We ran transition-state theory on r2SCAN+rVV10 on the reaction SiMe3(NEt2) → SiMe3* + NEt2* (SiMe3(NEt2) = (diethylamino)trimethylsilane) on clean (100) surface of TiN (10 Pa gas pressure, 1.16 nm² cell) (remark: this method missed its lab check on sticking probabilities; the product can fall back, so it assumes a further step that takes 1 s; with estimated vibrations) and found that its log10 of the net rate per site in s⁻¹ at 150 °C, ignoring competing reactions is -10.2, its log10 of the net rate per site in s⁻¹ at 250 °C, ignoring competing reactions is -11.0, its log10 of the net rate per site in s⁻¹ at 350 °C, ignoring competing reactions is -11.6 and its log10 of the net rate per site in s⁻¹ at 450 °C, ignoring competing reactions is -11.9. We ran PBE0-D4//rev-vdW-DF2 on solid C8H18Si2 (SMILES C[Si](C)(C)C#C[Si](C)(C)C) (2 formula units per primitive cell of the P21/c molecular crystal) (remark: the same calculation in rev-vdW-DF2 missed its lab check on differences between like compounds) and found that its static-lattice sublimation energy is 76.3 kJ/mol, its enthalpy of sublimation at 298 K is 70.4 kJ/mol and its dispersion component (D4) of the static energy of sublimation is 82.5 kJ/mol. When the EI fragmentation HfCl3(NH2) + e⁻ → [NH2]⁺ + HfCl3 + 2e⁻ (gas phase) is calculated with CCSD(T)//ωB97X-D3(BJ) (remark: not checked against measurements), the thermodynamic threshold (T = 0 K) is 15.75 eV. We ran HSE06 on r2SCAN geometries on an O vacancy (charge +1; the missing O was bonded to 2 In, 1 Ga and 1 Zn; nearest metals Ga at 1.9 Å, In at 2.1 Å, Zn at 2.5 Å, In at 2.7 Å and Ga at 3.0 Å) in amorphous In-Ga-Zn-O (In:Ga:Zn = 1:1:2) (remark: not checked against measurements; a learned potential made the glass; this form is never the stable one in HSE06) and found that its In, Ga and H hyperfine-induced ESR width (SD of the full spectrum about its centre) is 98.8 mT, its standard deviation σ of the entire In, Ga and H hyperfine pattern in ESR after removing the nucleus with the largest contribution is 44.9 mT and its spin participation number divided by the number of atoms in the cell (N ≈ 160) is 0.065. We ran ωB97M-V/SMD//B3LYP-D4 on the aqueous oxidation of the Si-H bond of SiH-H on an edge of a ten-atom cage cut from silicon and capped with H, as on a (100) face (a cluster model of silicon) by peracetic acid (explicit solvation by 3 extra waters, 1 molar etchant, oxidation in more than one elementary step) (remark: this method missed its lab check; the change with temperature is unreliable) and found that its effective activation Gibbs energy at 80 °C (maximum rise above the lowest preceding minimum, reactants included) is 145.4 kJ/mol and its common logarithm of the transition-state theory (TST) rate per bond per second in 1 molar etchant at 80 °C is -8.6. We ran r2SCAN+rVV10 on a freestanding ZnO thin film with (11-20) orientation and 10 cation layers derived from the wurtzite structure (P63mc) (29 Å² surface cell, 1 × (one O swapped for 2 F) on each of the top and bottom faces) (remark: not checked against measurements) and found that its surface energy per unit area (mean of both faces, relative to the crystal and free HF and H2O at 0 K) is 0.7 J m⁻², its energy relative to the bulk wurtzite (P63mc) phase and free HF and H2O at 0 K is 121.1 meV per cation, its E_sub per substitution of 2 F for one O on the pristine slab, using HF and producing H2O (negative when energetically favoured) is -1.240 eV, its abs(E_vac(top face) − E_vac(bottom face)) is 0.02 eV and its change in ionization potential relative to the bare film (from the bulk VBM, averaged over both surfaces) is 0.30 eV. We ran r2SCAN-D4//ωB97X-D3(BJ) on the gas-phase ion-pair formation e⁻ + FeCl2(CO) → FeCl2⁻ + CO⁺ + e⁻ (remark: not checked against measurements) and found that its thermodynamic threshold (T = 0 K) is 12.52 eV. When one Ru atom on free-standing monolayer 1H-MoTe2 with two Te vacancies, one in each face and as close as they can be is calculated with RPBE on r2SCAN+rVV10 geometries (remark: the same calculation in r2SCAN+rVV10 missed its lab check), the binding energy at the most stable site, relative to the free atom (positive = bound) is 4.72 eV, the energy at the top of the pass-through barrier, relative to the atom far from the sheet is -4.19 eV, the energy at the most stable site relative to an adatom on the pristine sheet is -2.57 eV and the ΔE_TS for passing through the sheet (ref. adatom on pristine sheet) is -2.04 eV.